First-principles data

Q: What does DD-PBE0 on HSE06 geometries give for a Fe–F defect pair (Fe(Ga)–F(i)) in wurtzite gallium(III) nitride (charge -1, spin 5/2, about Cs symmetry, nucleus: N with 3 Ga at 1.88 to 1.96 Å and 1 Fe at 2.06 Å, 2.06 Å from the atom with the most spin)?
A: The isotropic part of the nitrogen-14 hyperfine tensor is 6.25 MHz, the ¹⁴N dipolar HFCC A_dip (A∥ = A_iso + 2A_dip) is 1.37 MHz, the C_Q(¹⁴N) is -0.97 MHz and the spin density integrated over the atom's Voronoi cell is 0.166 electrons.

Q: What does DD-PBE0 on HSE06 geometries give for a Ca–Ca defect pair (Ca(Al)–Ca(Al)) in wurtzite aluminum nitride (charge +1, spin 3/2, about C1 symmetry, nucleus: N with 3 Al at 1.90 to 1.95 Å and 1 Ca at 2.19 Å, 3.46 Å from the atom with the most spin) (remark: the ground state is unsure)?
A: The isotropic part of the nitrogen-14 hyperfine tensor is 7.97 MHz, the ¹⁴N dipolar HFCC A_dip (A∥ = A_iso + 2A_dip) is 11.9 MHz, the C_Q(¹⁴N) is 4.96 MHz and the spin density integrated over the atom's Voronoi cell is 0.742 electrons.

Task: estimate the DD-PBE0 on HSE06 geometries result for a Ge–N defect pair (Ge(Al)–N(O)) in α-aluminium oxide (charge +1, spin 1/2, about C1 symmetry, nucleus: N with 1 Ge at 1.85 Å and 3 Al at 1.92 to 2.10 Å, part of the defect and with the most spin).
Answer: isotropic part of the nitrogen-14 hyperfine tensor 24.2 MHz, ¹⁴N dipolar HFCC A_dip (A∥ = A_iso + 2A_dip) 39.3 MHz, C_Q(¹⁴N) 5.46 MHz and spin density integrated over the atom's Voronoi cell 0.830 electrons

Q: What does r2SCAN on HSE06 geometries give for a Cu atom occupying a B lattice site in cubic boron nitride (charge 0, spin 1, about C2v symmetry, nucleus: N with 3 B at 1.53 to 1.54 Å and 1 Cu at 1.82 Å, 1.82 Å from the atom with the most spin, mean of 2 alike) (remark: in a test radical the isotropic part was over 25% off the all-electron value)?
A: The isotropic part of the nitrogen-14 hyperfine tensor is 13.5 MHz and the ¹⁴N dipolar HFCC A_dip (A∥ = A_iso + 2A_dip) is 8.66 MHz.

Q: What does r2SCAN on HSE06 geometries give for a Hf–vacancy defect pair (Hf(Si)–V(N)) in β-silicon nitride (charge 0, spin 1/2, on the N site with 3 Si at a mean 1.73 Å, about Cs symmetry, nucleus: N with 2 Si at 1.71 Å and 1 Hf at 2.07 Å, 2.07 Å from the atom with the most spin) (remark: in a test radical the isotropic part was over 25% off the all-electron value)?
A: The isotropic part of the nitrogen-14 hyperfine tensor is 3.23 MHz and the ¹⁴N dipolar HFCC A_dip (A∥ = A_iso + 2A_dip) is 2.46 MHz.

Q: What does HSE06 give for an Al–P defect pair (Al(Si)–P(Si)) in disilicon dinitride oxide (Si2N2O) in Cmc2_1, orthorhombic (charge +1, spin 1/2, about C1 symmetry, nucleus: N with 2 Si at 1.76 to 1.77 Å and 1 Al at 1.92 Å, with the most spin)?
A: The isotropic part of the nitrogen-14 hyperfine tensor is 24.5 MHz, the ¹⁴N dipolar HFCC A_dip (A∥ = A_iso + 2A_dip) is 36.4 MHz, the C_Q(¹⁴N) is 4.51 MHz, the η_Q is 0.36, the spin density integrated over the atom's Voronoi cell is 0.768 electrons and the N_s↑ − N_s↓ in the atom's PAW sphere is 0.018 electrons.

Q: What does DD-PBE0 on HSE06 geometries give for a N–Si defect pair (N(O)–Si(Y)) in cubic yttrium(III) oxide (charge -1, spin 1/2, on the Y site with 6 O at a mean 2.28 Å, about C1 symmetry, nucleus: N with 1 Si at 1.74 Å and 3 Y at 2.41 to 2.47 Å, part of the defect, 4.38 Å from the atom with the most spin) (remark: this charge is never the stable one)?
A: The isotropic part of the nitrogen-14 hyperfine tensor is 0.93 MHz, the ¹⁴N dipolar HFCC A_dip (A∥ = A_iso + 2A_dip) is 0.09 MHz, the C_Q(¹⁴N) is 1.34 MHz and the spin density integrated over the atom's Voronoi cell is 0.001 electrons.